First-principles data

Calculations on AlH<sub>2</sub>I on Al/Ir-terminated IrAl(110) with detailed balance with unit sticking on RPBE//rev-vdW-DF2 (remark: the same calculation in rev-vdW-DF2 missed its lab check on binding energies; a bond is so stretched that an adsorbate may be little more than its pieces) yield a common logarithm of the desorption rate coefficient k<sub>des</sub> in s⁻¹ at 200 °C of -15.4, a common logarithm of the desorption rate coefficient k<sub>des</sub> in s⁻¹ at 300 °C of -9.9 and a common logarithm of the desorption rate coefficient k<sub>des</sub> in s⁻¹ at 400 °C of -6.0.
Calculations on a Ga atom (bonded to 3 N at 1.87 to 1.90 Å; 2.2 Å from the defect's centre; 1.3 Å into the Al0.25Ga0.75N from the interface at the Ga face (0001) of Al0.25Ga0.75N) at an O vacancy (charge +2; 0.8 Å into the amorphous Al2O3 from the interface at the Ga face (0001) of Al0.25Ga0.75N) in a stack of Al2O3 on Al0.25Ga0.75N(0001) with r²SCAN ΔSCF on HSE06 geometries (remark: atoms' shifts narrowly missed their lab check; one small model of the interface; the glass has partly ordered) yield a Ga 2p core-level shift (CLS) from the mean binding energy inside the Al<sub>0.25</sub>Ga<sub>0.75</sub>N in the absence of the defect of 1.56 eV.
Calculations on bis(cyclopentadienyl)ruthenium adsorbed on a full inhibitor layer of butylphosphonic acid (bound by BuPO3H2 + OH* → PC4H10O3* + H2O; 0.7 per nm²) on methylated a-SiO<sub>2</sub> slab modeling SiOCH, bearing 2.8 Si-CH<sub>3</sub> groups and 1.4 OH groups per nm² (1.45 nm² supercell) with optB88-vdW//r²SCAN+rVV10 (remark: not checked against measurements; one patch of a glass that a learned potential made; the slab may have a lower form) yield an E<sub>ads</sub> of the molecule (negative = bound) of -0.93 eV.
With transition-state theory with Eckart tunneling on ωB97M-V//ωB97X-D3(BJ), we obtain for the reaction of Rh(CH<sub>2</sub>CHCH<sub>2</sub>)<sub>3</sub> with HI to form Rh(CH<sub>2</sub>CHCH<sub>2</sub>)<sub>2</sub>I and CH<sub>3</sub>CHCH<sub>2</sub> in the gas phase (remark: this method missed its lab check on rates) a common logarithm of the limiting high-pressure reaction probability per collision at 100 °C of -8.7, a common logarithm of the limiting high-pressure reaction probability per collision at 200 °C of -7.9, a common logarithm of the limiting high-pressure reaction probability per collision at 300 °C of -7.3 and a common logarithm of the limiting high-pressure reaction probability per collision at 400 °C of -6.9.
Calculations on interstitial O at the (113) TB in C54-type TiSi<sub>2</sub> (1 solute atom per 0.72 nm², axes chosen with a < b < c) with RPBE (remark: not checked against measurements; the fracture surfaces are metastable) yield a Rice-Wang change in work of separation per solute atom, solute at its most stable site on either fracture surface (negative if embrittling) of -1.73 eV.
With r²SCAN+rVV10, we obtain for a 3-atom W cluster on the bare m-HfO<sub>2</sub>(-111) surface (remark: this method missed its lab check; reactions weren't searched for, so a lower one may exist) a relative energy of the surface-bond-cleaving geometry versus the lowest-lying intact geometry of -0.26 eV.
With r²SCAN+rVV10, we obtain for an isolated copper adatom on the (0001) surface of ruthenium subjected to 3% tensile biaxial strain an adatom–Ru bond length (shortest) at the most stable site of 2.48 angstrom, an adsorption height at the most stable site, measured from the clean surface's topmost atom of 1.80 angstrom, a Bader charge q in the most favorable site of 0.03 e, an absolute value of the Hirshfeld-projected spin moment on the adatom, most stable site of 0.00 μB and an energy in the hcp hollow less that in the fcc hollow of -0.089 eV.
Calculations on NH<sub>3</sub> on CsCl-type RuSi(110) with mixed Ru/Si termination (surface cell area 0.97 nm²) with RPBE//rev-vdW-DF2 (remark: not checked against measurements) yield a ΔE<sub>ads</sub> per adsorbate (mean, 8.2 nm^-2, negative = exothermic) of 0.14 eV.
With DFT-HSE06, we obtain for interstitial Sn inside the layer in free-standing monolayer 1T-SnS2 (remark: the same atoms are lower as another defect; such values missed their lab check) a trap level E<sub>t</sub> − E<sub>v</sub> (+2/+1) of 1.29 eV, a trap depth E<sub>c</sub> − E<sub>t</sub> (+2/+1) of 1.24 eV, an ε(+2/+1) vs. vacuum of -6.15 eV, a trap level E<sub>t</sub> − E<sub>v</sub> (+1/0) of 1.62 eV, a trap depth E<sub>c</sub> − E<sub>t</sub> (+1/0) of 0.91 eV and an ε(+1/0) vs. vacuum of -5.83 eV.
Calculations on the (H<sub>i</sub> + N<sub>O</sub>) complex in tetragonal HfSiO<sub>4</sub> (hafnium silicate) in I4<sub>1</sub>/amd, no. 141 (charge 0, C1 symmetry, atom: the defect's N, with 1 H, 1 Si and 2 Hf as neighbours) with DFT-r2SCAN yield an Einstein frequency along the stiffest axis (all other atoms fixed) of 967 1/cm, a ν̃_E (intermediate-stiffness axis, all other atoms fixed) of 857 1/cm and an Einstein-oscillator wavenumber ν̃_E for one atom vibrating along its axis of smallest force constant in an otherwise rigid lattice of 524 1/cm.
With PBEsol on r²SCAN geometries, we obtain for the model's 72 O atoms bonded to two Hf and two Zr in the orthorhombic Hf0.5Zr0.5O2 in a stack of TiN(111)/o-Hf<sub>0.5</sub>Zr<sub>0.5</sub>O<sub>2</sub>/TiN(111) capacitor with 5.6 excess O atoms/nm² (remark: atoms' shifts narrowly missed their lab check; one small model of the interface; the oxide has a head-to-head domain wall; the shift's zero is unsure by a few tenths of an eV) a mean initial-state O 1s binding-energy shift (relative to the mean line 3 to 5.5 Å from the metal in the orthorhombic Hf0.5Zr0.5O2) of 0.13 eV, a lowest initial-state O 1s binding-energy shift (relative to the mean line 3 to 5.5 Å from the metal in the orthorhombic Hf0.5Zr0.5O2) of -0.39 eV and a highest initial-state O 1s binding-energy shift (relative to the mean line 3 to 5.5 Å from the metal in the orthorhombic Hf0.5Zr0.5O2) of 0.58 eV.
Calculations on the reaction Rh(CH2CHCH2)3(g) + 3/4 CH3OH(g) → Rh(s) + 3 CH3CHCH2(g) + 3/4 CO(g) with ωB97M(2) with measured sublimation enthalpies (remark: the same calculation in ωB97M-V missed its lab check) yield a ΔH_298K for the reaction of -1.02 eV.
Calculations on NH3 adsorbed on Mo(110) precovered with 1.7 (Cp) per nm² (1.75 nm² cell) with optB88-vdW//rev-vdW-DF2 (remark: the same calculation in rev-vdW-DF2 missed its lab check on clean surfaces; the clean surface's cell may differ in width) yield an adsorption energy penalty vs. the clean surface (positive = weaker binding) of 0.20 eV.
Calculations on the gas-phase reaction HfCl2(NMe2)2 → HfCl(NMe2)2 + Cl with ωB97M-V//PBE0-D3(BJ) (remark: not checked against measurements) yield a bond-breaking enthalpy at 298 K of 532.6 kJ/mol, a reaction free energy at 298 K and 1 bar of 493 kJ/mol, a reaction free energy at 500 K and 1 bar of 466 kJ/mol and a reaction free energy at 700 K and 1 bar of 439 kJ/mol.
With HSE06 on r²SCAN geometries (VASP), we obtain for Ga_Si at the (0001) I3 (T2) stacking fault in hexagonal Si (silicon) in P6<sub>3</sub>/mmc, no. 194 (net charge -1, measured from its energy on the bulk site) (remark: not checked against measurements) a site energy ΔE in a hexagonal (ABA) stacking environment, 1.2 Å from the central plane of the planar defect of 0.009 eV, a site energy at 2.0 Å from the fault center (cubic stacking) of 0.031 eV and a site energy ΔE in a hexagonal (ABA) stacking environment, 5.1 Å from the central plane of the planar defect of 0.009 eV.
With HSE06-D3(BJ)//r²SCAN+rVV10, we obtain for the reaction N-H* + Hf(NMe2)4 → N-Hf(NMe2)3* + HNMe2 (Hf(NMe2)4 = tetrakis(dimethylamido)hafnium) at a full inhibitor layer of (dimethylamino)trimethylsilane (bound by SiMe3(NMe2) + H* → SiC3H9* + C2H7N; 2.0 per nm²), less one molecule per cell, on (0001) surface of β-Si<sub>3</sub>N<sub>4</sub> with 6.0 OH and 6.0 NH groups per square nanometre (1.50 nm² supercell) (remark: not checked against measurements; an unconfirmed saddle; other bonds change too; the slab has a lower form) a ΔE‡ relative to the separated reactants of 0.02 eV, a barrier height measured from the adsorbed state of 1.38 eV and an increase in TS energy caused by the inhibitor, relative to the uninhibited surface, each at its best site of 0.35 eV.